DFT results

- CdHg2Te3 in C2, +1.5% uniaxial strain along [100]: MACE-MPA-0 (machine-learned potential) volume 33.8 Å3/atom
- hexagonal S2ScTl in P63/mmc, strained +5.4% in shear between [0001] and [1-100]: r2SCAN directional harmonic mean hole mass ⟨1/mh*⟩⁻¹ 0.348 m_0, strain energy Es 5.510 meV per atom, shear stress 1.358 GPa
- trigonal RhRu5 in P-3m1, (0001)-plane biaxial strain: -2.4%: PBE+SOC electronic density of states near the Fermi level (within about 0.4 eV) 0.927 states/eV per atom
- trigonal HfS4Sn in P-3m1: rev-vdW-DF2 directional harmonic mean hole mass ⟨1/mh*⟩⁻¹ 0.796 m_0